Calculated properties

Compound & Space group & Case & Method & Remark & Result \\
\hline
CuInGeS4 & I-4 & +3% biaxial strain in the (100) plane & r²SCAN & - & lowest optical phonon frequency at Γ (imaginary shown as negative) 79.57 1/cm; orientationally averaged electronic relative permittivity εr,∞ 6.731; zero-frequency electronic refractive index (directional average) 2.595 \\
K2NaSbO4 & I-4 & - & GGA-PBEsol & - & lowest optical phonon frequency at Γ (imaginary shown as negative) 39.05 1/cm; orientationally averaged electronic relative permittivity εr,∞ 2.781; zero-frequency electronic refractive index (directional average) 1.668; birefringence Δn (ne − no) -0.007 \\
MgCdS2 & P4/mmm & - & LAK & - & volume per atom 19.8 Å³ per atom \\
NbZrTi2N4 & #25 & on the lattice of HfZrTi2N4 & HSE & - & DOS near EF (about ±0.2 eV) 0.352 states/eV per atom \\
NbCu2Ag & #123 & - & GGA-PBEsol & doubtful & phonon-limited basal-plane resistivity at 300 K 17.53 μΩ cm; phonon-limited electrical resistivity ρc at 300 K 40.55 μΩ cm; λ 0.645 \\
SnGe3SeTe3 & Pm & -1.5% biaxial strain in the (001) plane, other dimensions held & r2SCAN+rVV10 & without LO-TO splitting & highest phonon wavenumber at q = 0 (without LO–TO splitting) 214 1/cm \\
Al2B4As3PSb2 & #8 & - & HSE & - & density 4.652 g/cm^3; mean distance to the closest neighbouring atom 2.169 angstrom; lattice parameter a 19.35 angstrom; length of lattice vector b 3.667 angstrom; length of lattice vector c 6.352 angstrom; interaxial angle β in the conventional cell 109.2 deg \\
Na8SF6 & #148 & - & PBEsol+D3(BJ) & doubtful: it includes the strain energy of another functional's geometry & enthalpy of formation -2.33 eV per atom \\